Compound  System  Method  Remark  Result
clean RuAl(110)  F atom (bonded to Al and Ru of the surface; one of 2 alike) of reacted F2 (split into 2 × F (on Al and Ru)), coverage 1.00 per nm²  r2SCAN+rVV10  other products may be lower  adsorbate–substrate bond distance d(F–Al) 1.76 Å; adsorbate–substrate bond distance d(F–Ru) 2.31 Å; height relative to the topmost heavy atom of the surface before adsorption 1.5 Å
amorphous Al₂O₃ bearing 7.2 OH groups per square nanometer  F atom (bonded to Al of the surface) of reacted HF (split into F (on Al) and H (on O)), coverage 0.90 per nm²  r2SCAN+rVV10  one small patch, and a learned potential made the glass; the surface is metastable, as it has a lower form; other products may be lower  adsorbate–substrate bond distance d(F–Al) 1.71 Å; height relative to the topmost heavy atom of the surface before adsorption 0.6 Å